DFT results

Task: estimate the HSE06 on r2SCAN geometries result for an O atom (bonded to 3 Ga at 1.89 to 1.91 Å) in amorphous ternary oxide containing indium and gallium in a mole ratio of 1 to 5 (defect-free, melt-quenched sample 3) (remark: such values missed their lab check; a learned potential made the glass).
Answer: C_Q(¹⁷O) 5.21 MHz

Q: What does r2SCAN+rVV10 give for one Si atom on free-standing pristine monolayer h-BN (remark: r2SCAN+rVV10 missed the one such barrier measured; bonds of the sheet break open; the atom probably desorbs more easily than it passes; assumes that the spin changes freely)?
A: The E_a for sheet penetration from the landing site is 5.47 eV.

Task: estimate the RPBE//r2SCAN+rVV10 result for the etch step (*O)3SiF + HCl(g) → (*O)2SiClF + *OH (HCl breaking the Si-O back bond) on α-cristobalite SiO2(101) with 4.9 NH2 per nm² (lateral cell size: 1.63 nm²) (remark: not checked against measurements; the surface is metastable, as it has a lower form).
Answer: E_rxn (product minus isolated reactants) 1.10 eV and net energy change from non-interacting reactants to product at the preferred site among those tested 0.53 eV

Task: estimate the LDA result for Ti:HfO2 in the antipolar Pbca phase, 12.5 cation% Ti (in-plane lattice fixed to the polar phase's (001) plane at -2% biaxial strain, most stable orientation of this phase, one Hf28Ti4O64 special quasirandom structure) (remark: not checked against measurements).
Answer: calculated band gap (counting any defect levels) 2.95 eV